crystal & case & method & remark & defect level (+1/0) above E$_V$ of a-InGaZnO$_4$ [eV] & defect level (0/-1) above E$_V$ of a-InGaZnO$_4$ [eV] \\
\hline
oxygen-vacancy–nitrogen complex near the interface of an amorphous SiO$_2$ film on amorphous InGaZnO$_4$ & in the amorphous InGaZnO$_4$, 0.7 Å away from interface 2 & TASK & one site in one model; a metastable level in HSE06; the glass itself may hold the carrier; the same calculation in HSE06 missed its lab check & 0.57 & 0.98 \\